| formula | system | functional | remark | result |
|---|---|---|---|---|
| Ge–Ge bond rupture on OH⁻ attack in aqueous medium (germanium represented by the cluster Ge(GeH3)F2–GeH3) | 3 further explicit waters, etchant at 1 mol/L, associative path | LC-ωPBE-D3(BJ)/SMD//B3LYP-D4 | this method missed its lab check; no saddle was found, so a constrained structure stands in for it; in ωB97M-V/SMD it lies below a neighboring minimum, so is no barrier from that side | activation free energy from the separated reactants to the first transition state (Ge–O bond formation) at 25 °C 31.0 kJ mol⁻¹ |
| gas-phase reaction Mo(CO)6 → Mo(CO)5 + CO | - | a collision-limit estimate on r²SCAN-D4//PBE0-D3(BJ) | not checked against measurements | log10 of an upper bound on the high-pressure rate constant in s⁻¹ at 200 °C 0.0; log10 of an upper bound on the high-pressure rate constant in s⁻¹ at 300 °C 3.2; log10 of an upper bound on the high-pressure rate constant in s⁻¹ at 400 °C 5.5 |
| rutile-phase TiO2 with 1 substitutional Sn on the Ti sublattice per 16-formula-unit supercell | stress-free, space group Fmmm | r²SCAN+rVV10 | not checked against measurements | fraction of O character at the top of the valence band 0.98; Ti character of the CBM 0.95 |
| isolated neutral Mn–Re atom pair | lowest electronic state found, relative to the separate atoms | scalar-relativistic LDA | not checked against measurements; lacks spin-orbit coupling, which matters here | E_int at R = 1 Å 122.6 eV; E_int at R = 1.1 Å 69.81 eV; E_int at R = 1.2 Å 38.26 eV; E_int at R = 1.3 Å 19.40 eV; E_int at R = 1.4 Å 8.440 eV; E_int at R = 1.5 Å 2.278 eV |